Computed values

| Compound | Case | Method | Remark | Final-state energy relative to the isolated neutral site and gas-phase H₂O [eV] |
|---|---|---|---|---|
| ordinary Si-O bond in the near-interface region of a-SiO₂ on a-InGaZnO₄, model 2 | 0.8 Å into the amorphous SiO2 from interface 2, total charge 0, reaction: Si-O + H2O → Si-OH + H-O | RPBE | one path at one site in one model; an end point may not be fully relaxed; the path dips below its end; not checked against measurements | 1.45 |